First-principles data

transition-state theory on HSE06-D3(BJ)//r2SCAN+rVV10 run on α-cristobalite SiO2(101) with 4.9 single silanols per nm², reaction Hf-O-H* + ZrCl4 → Hf-O-ZrCl3* + HCl (next cycle's ligand exchange; following O-H* + HfCl4 → O-HfCl3* + HCl and then O-HfCl3* + H2O → O-HfCl2(OH)* + HCl and then O-HfCl2(OH)* + H2O → O-HfCl(OH)2* + HCl and then O-HfCl(OH)2* + H2O → O-Hf(OH)3* + HCl; the grafted Hf is bonded to one O and one OH of the surface), 1.63 nm² cell (remark: r2SCAN+rVV10 missed its lab check on barriers; a lower path may exist; the products lie above the transition state) finished: log10 of the rate constant of crossing the barrier in s⁻¹ (from the adsorbed state, 100 °C) = -1.9, log10 of the rate constant of crossing the barrier in s⁻¹ (from the adsorbed state, 200 °C) = 1.2, log10 of the rate constant of crossing the barrier in s⁻¹ (from the adsorbed state, 300 °C) = 3.2, log10 of the rate constant of crossing the barrier in s⁻¹ (from the adsorbed state, 400 °C) = 4.6